Simulation summary

r²SCAN run on Ca2ZnZrS5 (Cmc21) finished: elastic modulus c11 = 130 GPa, elastic modulus c12 = 26.0 GPa, elastic modulus c13 = 19.3 GPa, elastic modulus c22 = 99.5 GPa, elastic modulus c23 = 31.1 GPa, elastic modulus c33 = 47.5 GPa
r²SCAN run on Ag1 Au5 Sb1 (P4/mmm, No. 123) finished: elastic modulus c11 = 127 GPa, elastic modulus c12 = 100 GPa, elastic modulus c13 = 106 GPa, elastic modulus c33 = 131 GPa, elastic modulus c44 = 24.8 GPa, elastic modulus c66 = 24.1 GPa
r²SCAN run on Ni7 P2 Ta1 (I4/mmm, No. 139) finished: elastic modulus c11 = 295 GPa, elastic modulus c12 = 171 GPa, elastic modulus c13 = 179 GPa, elastic modulus c33 = 285 GPa, elastic modulus c44 = 99.8 GPa, elastic modulus c66 = 42.4 GPa
r²SCAN+rVV10 run on Bi1 Cs5 O1 (Immm, No. 71) finished: elastic modulus c11 = 23.9 GPa, elastic modulus c12 = 6.3 GPa, elastic modulus c13 = 9.5 GPa, elastic modulus c22 = 32.4 GPa, elastic modulus c23 = 2.5 GPa, elastic modulus c33 = 14.3 GPa
r²SCAN run on Ni2 P2 Zr1 (P-3m1, No. 164) finished: elastic modulus c11 = 272 GPa, elastic modulus c12 = 106 GPa, elastic modulus c13 = 123 GPa, elastic modulus c33 = 279 GPa, elastic modulus c44 = 81.3 GPa, elastic modulus c14 = 17.7 GPa
r²SCAN run on Ag4 Ba3 Sr1 (Pm, No. 6) finished: elastic modulus c46 = -0.2 GPa
r²SCAN run on Ba3Sc2WO9 (P-3m1) finished: elastic modulus c11 = 265 GPa, elastic modulus c12 = 83.9 GPa, elastic modulus c13 = 80.2 GPa, elastic modulus c33 = 269 GPa, elastic modulus c44 = 87.3 GPa, elastic modulus c14 = 3.6 GPa
r²SCAN run on Pd2 Rh1 (I4/mmm, No. 139) finished: elastic modulus c11 = 342 GPa, elastic modulus c12 = 99.0 GPa, elastic modulus c13 = 159 GPa, elastic modulus c33 = 280 GPa, elastic modulus c44 = 112 GPa, elastic modulus c66 = 60.1 GPa
r²SCAN run on As1 Pd5 Zr1 (P4/mmm, No. 123) finished: elastic modulus c11 = 216 GPa, elastic modulus c12 = 148 GPa, elastic modulus c13 = 138 GPa, elastic modulus c33 = 215 GPa, elastic modulus c44 = 59.5 GPa, elastic modulus c66 = 73.8 GPa
r²SCAN+rVV10 run on C10H16Cl2N4O8 (P-1) finished: elastic modulus c44 = 7.5 GPa, elastic modulus c55 = 12.6 GPa, elastic modulus c66 = 10.8 GPa, elastic modulus c14 = 2.2 GPa, elastic modulus c15 = -3.6 GPa, elastic modulus c16 = -4.5 GPa
r²SCAN run on Cu1 Ir1 Mg1 Zn1 (Pmmm, No. 47) finished: elastic modulus c11 = 191 GPa, elastic modulus c12 = 140 GPa, elastic modulus c13 = 116 GPa, elastic modulus c22 = 211 GPa, elastic modulus c23 = 108 GPa, elastic modulus c33 = 212 GPa
r²SCAN run on Co1 N1 Pt1 (R-3m, No. 166) finished: elastic modulus c11 = 474 GPa, elastic modulus c12 = 188 GPa, elastic modulus c13 = 153 GPa, elastic modulus c33 = 492 GPa, elastic modulus c44 = 95.0 GPa, elastic modulus c14 = -28.7 GPa
r²SCAN run on Ca7 Ge1 N6 (Pbcn, No. 60) finished: elastic modulus c44 = 52.8 GPa, elastic modulus c55 = 67.3 GPa, elastic modulus c66 = 51.9 GPa
r²SCAN run on CaLaAu2Zn2 (P-3m1) finished: elastic modulus c11 = 121 GPa, elastic modulus c12 = 74.8 GPa, elastic modulus c13 = 43.4 GPa, elastic modulus c33 = 57.8 GPa, elastic modulus c44 = 10.1 GPa, elastic modulus c14 = -0.4 GPa
r²SCAN run on Mo3 V2 W3 (Immm, No. 71) finished: elastic modulus c44 = 147 GPa, elastic modulus c55 = 109 GPa, elastic modulus c66 = 90.0 GPa
r²SCAN+rVV10 run on Ga1 P1 Sn1 Sr2 (P21/m, No. 11) finished: elastic modulus c11 = 64.0 GPa, elastic modulus c12 = 18.4 GPa, elastic modulus c13 = 23.2 GPa, elastic modulus c22 = 100 GPa, elastic modulus c23 = 20.0 GPa, elastic modulus c33 = 59.6 GPa
r²SCAN run on Ta6Co16Si7 (Fm-3m) finished: elastic modulus c11 = 435 GPa, elastic modulus c12 = 149 GPa, elastic modulus c44 = 140 GPa
r²SCAN+rVV10 run on Ni1 Sr3 (Cmcm, No. 63) finished: elastic modulus c44 = 5.2 GPa, elastic modulus c55 = 11.2 GPa, elastic modulus c66 = 11.2 GPa
r²SCAN run on NiAs-type PtPb finished: elastic modulus c11 = 137 GPa, elastic modulus c12 = 93.4 GPa, elastic modulus c13 = 72.4 GPa, elastic modulus c33 = 228 GPa, elastic modulus c44 = 36.3 GPa
r²SCAN run on Na2 O2 Zn1 (P21/c, No. 14) finished: elastic modulus c46 = -7.2 GPa
r²SCAN+rVV10 run on Au1 Br2 Cl1 Rb1 (C2/m, No. 12) finished: elastic modulus c46 = -4.1 GPa
r²SCAN run on collinsite (Ca2Mg(PO4)2·2H2O) finished: elastic modulus c44 = 51.1 GPa, elastic modulus c55 = 45.7 GPa, elastic modulus c66 = 53.2 GPa, elastic modulus c14 = 1.9 GPa, elastic modulus c15 = 0.6 GPa, elastic modulus c16 = -12.6 GPa
r²SCAN+rVV10 run on Bi2 Sc3 Te1 (C2/m, No. 12) finished: elastic modulus c44 = 54.1 GPa, elastic modulus c55 = 53.8 GPa, elastic modulus c66 = 40.5 GPa, elastic modulus c15 = -18.6 GPa, elastic modulus c25 = 18.8 GPa, elastic modulus c35 = 0.1 GPa
r²SCAN run on B6 Mo1 Sc2 (P6/mmm, No. 191) finished: elastic modulus c11 = 596 GPa, elastic modulus c12 = 43.6 GPa, elastic modulus c13 = 116 GPa, elastic modulus c33 = 388 GPa, elastic modulus c44 = 236 GPa